DFT results

We ran PBE+rVV10L on Cd<sub>5</sub>HgS<sub>3</sub>TeSe<sub>2</sub> (#6) (remark: doubtful: it includes the strain energy of another functional's geometry) and found that its mixing enthalpy with respect to Pm Cd<sub>5</sub>HgS<sub>3</sub>Te<sub>3</sub> and Pm Cd<sub>5</sub>HgS<sub>3</sub>Se<sub>3</sub> is 0.768 meV per atom.